Formula; Symmetry; System; Theory; Remark; Result
wet-etch step in which aqueous NH2O⁻ breaks the SiH2-Si bond on a Si(100)-like edge of the H-capped Si10 cage; -; 3 further explicit waters, etchant at 1 mol/L, associative path; r2SCAN-D4/SMD//B3LYP-D4; this method missed its lab check; "Gibbs energy barrier at 25 °C (largest rise from the reactants or any minimum reached first) 54.4 kJ/mol; log10 of the Eyring rate per bond in s⁻¹ (25 °C, 1 mol/L of etchant) 3.3"
TiN; Fm-3m, no. 225; Ir diffusion by exchange with a vacancy, on Ti's site, paired with a vacancy of Ti; RPBE on r2SCAN geometries; the same calculation in r2SCAN missed its lab check; activation energy of diffusion at a fixed vacancy concentration 3.05 eV
amorphous oxide of In and Ga in the atomic ratio 1:2; -; "O atom (bonded to 1 In and 2 Ga; 3.09 Å from the defect) at interstitial H (charge -1; as a hydroxyl; nearest metals Ga at 2.4 Å, Ga at 2.5 Å, Ga at 2.8 Å, In at 2.9 Å and In at 3.2 Å)"; LAK on r2SCAN geometries; "such values missed their lab check; a learned potential made the glass; metals trap two of the electrons, and in HSE06 such forms are almost never as stable as charge +1; includes a lasting rearrangement of the glass"; quadrupole coupling C_Q of ¹⁷O 4.82 MHz
amorphous Ga-Zn oxide (Ga:Zn = 5:1); -; "Ga atom (bonded to 4 O; 1.86 Å from the defect) at an O vacancy (charge +2; the missing O was bonded to 3 Ga; nearest metals Ga at 1.9 Å, Ga at 2.8 Å, Ga at 2.9 Å, Ga at 3.1 Å and Ga at 3.6 Å)"; HSE06 on r2SCAN geometries; "such values missed their lab check; a learned potential made the glass; includes a lasting rearrangement of the glass"; quadrupole coupling C_Q of ⁷¹Ga 23.1 MHz